Simulation summary

PBEsol on HSE06 geometries gives the Si_N-Ti_Si associate in β-Si₃N₄ (charge +3, spin 1, on the N site with 3 Si at a mean 1.74 Å, about Cs symmetry, nucleus: Si with 4 N at 1.72 to 1.78 Å, 3.99 Å from the atom with the most spin, mean of 2 alike) (remark: the isotropic part lacks core polarization) an A_iso(²⁹Si) of -6.60 MHz and an anisotropic ²⁹Si hyperfine constant b (A∥ = a + 2b) of -0.52 MHz. DD-PBE0 on HSE06 geometries gives the Se_Si-Te_Si associate in diamond cubic Si (Fd3̄m) (charge +1, spin 1/2, about C3v symmetry, nucleus: Si with 4 Si at 2.34 to 2.36 Å, 5.79 Å from the atom with the most spin, mean of 3 alike) (remark: probably depends on the cell's size; sensitive to the k-mesh; the isotropic part lacks core polarization) an A_iso(²⁹Si) of -15.1 MHz and an anisotropic ²⁹Si hyperfine constant b (A∥ = a + 2b) of -0.44 MHz. DD-PBE0 on HSE06 geometries predicts that the Ti_Hf-v_O associate in zircon-type HfSiO₄ (charge +1, spin 1/2, about Cs symmetry, nucleus: Si with 4 O at 1.62 to 1.63 Å, 3.46 Å from the atom with the most spin) (remark: the isotropic part lacks core polarization) has an A_iso(²⁹Si) of -5.45 MHz and an anisotropic ²⁹Si hyperfine constant b (A∥ = a + 2b) of -0.68 MHz. HSE06 gives the point defect Ag_Si in 4H-SiC (4H polytype, charge -1, spin 1, on the hexagonal site of Si, about C3v symmetry, nucleus: Si with 4 C at 1.84 to 1.90 Å, 1.84 Å from the atom with the most spin, mean of 6 alike) (remark: the isotropic part lacks core polarization) an A_iso(²⁹Si) of 8.26 MHz and an anisotropic ²⁹Si hyperfine constant b (A∥ = a + 2b) of -0.33 MHz. DD-PBE0 on HSE06 geometries predicts that the C_O-S_O associate in alpha-quartz SiO₂ (P3₂21) (charge +1, spin 1/2, about C1 symmetry, nucleus: Si with 3 O at 1.61 Å and 1 C at 1.86 Å, 1.86 Å from the atom with the most spin) (remark: the isotropic part lacks core polarization) has an A_iso(²⁹Si) of 44.8 MHz and an anisotropic ²⁹Si hyperfine constant b (A∥ = a + 2b) of 1.25 MHz. DD-PBE0 on HSE06 geometries gives the point defect Zn_Si in zincblende SiGe (F4̄3m) (an ordered alloy, charge -1, spin 1/2, about Cs symmetry, nucleus: Si with 4 Ge at 2.40 Å, 6.02 Å from the atom with the most spin, mean of 2 alike) (remark: probably depends on the cell's size; the isotropic part lacks core polarization) an A_iso(²⁹Si) of -3.50 MHz and an anisotropic ²⁹Si hyperfine constant b (A∥ = a + 2b) of -1.72 MHz. HSE06 gives the Si_Hf-Oᵢ associate in HfZrO₄ (Pc) (polar orthorhombic phase, Hf and Zr in alternate (001) planes, charge -1, spin 1/2, about C1 symmetry, nucleus: Si with 6 O at 1.74 to 2.01 Å, part of the defect, 1.75 Å from the atom with the most spin) (remark: this charge is never the stable one; the isotropic part lacks core polarization) an A_iso(²⁹Si) of 18.9 MHz and an anisotropic ²⁹Si hyperfine constant b (A∥ = a + 2b) of -0.96 MHz. PBEsol on HSE06 geometries predicts that the point defect Sc_Si in sinoite (Si₂N₂O) (charge 0, spin 1/2, about C1 symmetry, nucleus: Si with 1 O at 1.62 Å and 3 N at 1.71 to 1.75 Å, 1.75 Å from the atom with the most spin) (remark: the isotropic part lacks core polarization) has an A_iso(²⁹Si) of 18.4 MHz and an anisotropic ²⁹Si hyperfine constant b (A∥ = a + 2b) of 0.19 MHz. r2SCAN on HSE06 geometries predicts that Si on Ga's site next to Zn on Ga's site in β-Ga2O3 (C2/m) (charge +1, spin 1/2, on the Ga site with 4 O at a mean 1.84 Å and the Ga site with 4 O at a mean 1.84 Å, about C1 symmetry, nucleus: Si with 4 O at 1.63 to 1.66 Å, part of the defect, 4.72 Å from the atom with the most spin) (remark: the isotropic part lacks core polarization) has an A_iso(²⁹Si) of 0.22 MHz and an anisotropic ²⁹Si hyperfine constant b (A∥ = a + 2b) of -0.12 MHz.